Calculated properties

formula & system & functional & d(Si–Si) at the TS (bond formed) [Å] & d(H–Si) at the TS (bond formed) [Å] & transition-state interatomic distance of the Si–H bond broken in the reaction [Å] & lower bound on the magnitude of the imaginary frequency at the transition state [cm-1] \\
\hline
bare Si(001)-(2×1) surface, biaxial strain +1.5% & reaction Si2H6(g) → Si2H5* + H* (dissociative adsorption) at the two atoms of one dimer (bare Si and bare Si), 2.44 nm² supercell & r²SCAN+rVV10 & 2.95 & 1.63 & 1.68 & 133 \\